Calculated properties

Compound; Case; Theory; Remark; Result
bare TiN(100); "RuO4 adsorbed on a full inhibitor layer of butanoic acid (bound by nPrCOOH → C4H7O2* + ½ H2; 5.6 per nm²), 1.78 nm² cell, gas at 10 Pa"; transition-state theory on optB88-vdW//r2SCAN+rVV10; "not checked against measurements; each molecule is taken to wait as the bound ion; the adsorbed precursor is ionized, so this holds only at about one per cell; with estimated vibrations"; common logarithm of the fraction of sites occupied by the intact molecule at equilibrium at 250 °C, disregarding reactions -0.7
a-HfO2 (6.7 OH/nm²); "reaction O-H* + ZrCp(NMe2)3 → O-Zr(C5H5)(NMe2)2* + HNMe2 (ZrCp(NMe2)3 = (cyclopentadienyl)tris(dimethylamido)zirconium) at a full inhibitor layer of butanethiol (bound by BuSH + OH* → C4H9S* + H2O; 3.3 per nm²), 1.19 nm² supercell"; rev-vdW-DF2//r2SCAN+rVV10; "not checked against measurements; a surface atom is drawn up, over an unknown barrier; from a constrained structure, not a true saddle; one patch of a glass that a learned potential made"; "ETS relative to the separated reactants 0.95 eV; ΔE‡ (from the adsorbed state) 1.63 eV"
clean Ru(0001); "reaction Ru(tmm)(CO)3 → Ru(tmm)(CO)2* + CO* (Ru(tmm)(CO)3 = tricarbonyl(trimethylenemethane)ruthenium) at a full inhibitor layer of octylphosphonic acid (bound by OctPO3H2 → PC8H18O3* + ½ H2; 5.7 per nm²), less one molecule per cell,, 1.57 nm² supercell"; rev-vdW-DF2//r2SCAN+rVV10; "not checked against measurements; from a constrained structure, not a true saddle; the inhibitors move aside, over an unknown barrier; the reference layer relaxed to a lower form"; "ETS relative to the separated reactants 4.73 eV; ΔE‡ (from the adsorbed state) 5.28 eV; change in transition-state energy due to the inhibitor (inhibited − uninhibited, most favorable site on each) 8.07 eV"
a-SiO2 (4.1 OH/nm²); "reaction O-H* + Al(iBu)3 → O-Al(iBu)2* + isobutane (Al(iBu)3 = triisobutylaluminium) at a full inhibitor layer of (dimethylamino)trimethylsilane (bound by SiMe3(NMe2) + H* → SiC3H9* + C2H7N; 2.8 per nm²), 1.45 nm² supercell, gas pressure 10 Pa"; transition-state theory on ωB97M-V//r2SCAN+rVV10; "not checked against measurements; one patch of a glass that a learned potential made; the slab has a lower form; with estimated vibrations"; "Arrhenius activation energy of the reaction from the adsorbed state at 250 °C 1.56 eV; log10(k/s⁻¹) from the adsorbed state at 250 °C -3.4; log10 of the backward rate constant (s⁻¹) at 250 °C -15.7; Ea,des of the gaseous product at 250 °C (Arrhenius) 0.35 eV; log10 k_des (k_des in s⁻¹) for the gaseous product at 250 °C 11.9; log10 of the reactive sticking coefficient at 250 °C -16.0"
bare Cu(111); "reaction C3H4F3S* → C3H4F3* + S* at a full inhibitor layer of CF3C2H4SH (bound by CF3C2H4SH → C3H4SF3* + ½ H2; 6.1 per nm²), 1.48 nm² cell"; r2SCAN+rVV10; "this method missed its lab check on layers' densities and losses; the products may lie far above their lowest places"; heat of reaction at the DFT energy level (ΔE), to adsorbed products 1.34 eV
clean W(110); "tetrakis(dimethylamido)hafnium adsorbed on a full inhibitor layer of pentanenitrile (bound by BuCN → C5H8N* + ½ H2; 2.7 per nm²), less one molecule per cell,, 1.48 nm² supercell"; transition-state theory on rev-vdW-DF2//r2SCAN+rVV10; "not checked against measurements; its electronic state is in doubt; with estimated vibrations"; "activation energy of non-dissociative desorption at 250 °C (Arrhenius) 0.78 eV; lg(k_des/s⁻¹), molecular desorption, T = 150 °C 9.8; lg(k_des/s⁻¹), molecular desorption, T = 250 °C 11.6; lg(k_des/s⁻¹), molecular desorption, T = 350 °C 12.8"